With PBEsol, we obtain for ordered Sr<sub>0.5</sub>Ca<sub>0.5</sub>Ga in Amm2, orthorhombic an electronic DOS in a window of about ±0.2 eV centered on the Fermi energy of 0.547 states/eV per atom and an average electron speed at the Fermi level of 4.740 10⁵ m/s.
With PBEsol, we obtain for the (001) face of GaZn<sub>3</sub>Sr<sub>3</sub> in P-1, triclinic (14.6 Å thick) (remark: doubtful: the cell's symmetry or starting geometry may have kept it from a lower structure) a surface energy per unit area of 0.77 J m-2.
Calculations on Al<sub>4</sub>NiY<sub>2</sub>Si<sub>2</sub> in I4/mmm, tetragonal with PBEsol yield an elastic constant C<sub>44</sub> of 63.37 GPa, a Poisson's ratio (Voigt–Reuss–Hill average) of 0.218, a longitudinal wave speed c<sub>L</sub> in a polycrystal of 6.823 km/s, a transverse elastic wave velocity in the polycrystal of 4.099 km/s and a Debye characteristic temperature from elastic data of 518.8 K.
With PBEsol+SOC, we obtain for the Gd<sub>Hf</sub> defect in cotunnite hafnium oxide (dopant: Gd, 12.5%) (remark: doubtful) a total spin moment per cell of 6.364 μ_B, a largest local magnetic moment (spin contribution) of 6.695 μ_B and a magnitude of the largest atomic orbital magnetic moment of 0.011 μ_B.
With DD-r2SCANH, we obtain for ordered Sc<sub>0.5</sub>In<sub>0.5</sub>N in Pm, monoclinic a computed largest spacing between adjacent energy levels near the Fermi level of 2.601 eV and a computed energy separation between the highest filled and lowest empty states of 2.601 eV.
With PBEsol, we obtain for the (101) surface of ThCr2Si2-type BaRh2As2 in I4/mmm (7.7 Å film) an electron work function of 3.80 eV.
Calculations on AlGa<sub>6</sub>As<sub>7</sub> in C2, monoclinic with LDA yield a computed largest spacing between adjacent energy levels near the Fermi level of 0.528 eV and a computed energy separation between the highest filled and lowest empty states of 0.528 eV.
Calculations on AuRh<sub>4</sub>La<sub>2</sub>As<sub>3</sub> in P-4m2, tetragonal with HSE06 (remark: doubtful: the average over energy may be far from the value at the Fermi level itself, and can even change the other way) yield an electronic DOS in a window of about ±0.4 eV centered on the Fermi energy of 0.387 states/eV per atom.
With rev-vdW-DF2, we obtain for ordered GeSe<sub>0.25</sub>S<sub>0.75</sub> in Cm, monoclinic a cell volume per atom of 24.1 Å3/atom.
Calculations on the (110) surface of MoRuAl in I4mm (10.4 Å film) with r2SCAN+SOC yield an electronic DOS in a window of about ±0.2 eV centered on the Fermi energy of 0.571 states/eV per atom.
With EAM (force field), we obtain for Ni<sub>5</sub>PtFe<sub>2</sub> in Pbam, orthorhombic a cell volume per atom of 11.3 Å3/atom.
Calculations on the (11-20) face of HfTiCrN<sub>3</sub> in P3m1, trigonal (6.1 Å thick) with PBEsol (remark: not the ground state) yield a mean nearest-neighbour (NN) spacing of 1.992 Å, a geometric slab thickness excluding atomic radii of 4.634 Å and a minimum distance between any two atoms of 1.922 Å.
With WC, we obtain for Pd<sub>5</sub>Ti<sub>3</sub> in P4/mmm, tetragonal an electronic DOS in a window of about ±0.4 eV centered on the Fermi energy of 0.789 states/eV per atom.
Calculations on Fe<sub>4</sub>Ga<sub>4</sub>N in I4/mmm, tetragonal with PBEsol+DMFT yield a largest screened d-shell local moment in the paramagnetic phase of 1.061 μ_B, a largest instantaneous d-shell moment m<sub>inst</sub> of 1.954 μ_B and a mass enhancement m*/m of 2.209.
With r2SCAN, we obtain for the V<sub>K</sub><sup>×</sup> defect in potassium tetrafluoropalladate(II) in P4/mmm, tetragonal (28-atom host supercell, chemical potentials taken from the elemental phases) a defect formation enthalpy ΔH<sub>f</sub> of 4.78 eV.
With mBEEF, we obtain for FrTl2Cl3 in I4/mmm (remark: doubtful: it includes the strain energy of another functional's geometry) a heat of formation of -1.50 eV atom⁻¹.
With r2SCAN+D3(BJ), we obtain for BiAs<sub>2</sub>SbSe<sub>2</sub>Te<sub>4</sub> in Pm, monoclinic a hole effective mass (harmonic mean over directions) of 0.202 m_0.
With PBEsol, we obtain for the Al<sub>Ga</sub> defect in Ga<sub>2</sub>Cu<sub>9</sub>Sc in R-3m, rhombohedral (site fraction 1/8) a substitutional energy of -0.34 eV.
Calculations on the Au<sub>Al</sub> defect in B2 AlIr (site fraction 1/16) with r2SCAN+D3(BJ)-ATM yield an electronic DOS in a window of about ±0.4 eV centered on the Fermi energy of 0.171 states/eV per atom.
Calculations on the Br<sub>Te</sub> defect (site 3 of 3) in Sc<sub>5</sub>GeTe<sub>5</sub> in P-1, triclinic (site fraction 1/15) with PBEsol yield a substitutional energy of -0.30 eV.
With r2SCAN, we obtain for Ni<sub>7</sub>Si<sub>3</sub> in C2/m, monoclinic a cell volume per atom of 10.6 Å3/atom.
Calculations on a neutral La vacancy in LaAlGeO5 in C2/c (32-atom cell) with r2SCAN yield a total spin moment per cell of 3 μ_B and a largest local magnetic moment (spin contribution) of 0.724 μ_B.
Calculations on the (100) face of Zn<sub>2</sub>SnSb<sub>2</sub> in I4cm, tetragonal (4.2 Å thick) with r2SCAN yield an electron work function of 4.49 eV.
With PET-OMAD-S (machine-learned potential), we obtain for the (110) surface of HfTiTe4 in Imma (5.5 Å film) a surface energy per unit area of 0.41 J m-2.